Calculated properties

At the PBE level, hexagonal Co2MoP4V in No. 187 (ε_[0001] = -1.5%, uniaxial) shows a density of electronic states g(E) within roughly 0.2 eV on either side of the Fermi level of 0.492 states/eV per atom, an energy relative to the unstrained structure of 2.701 meV atom⁻¹ and a σ_uniaxial (tensile > 0) of -4.168 GPa.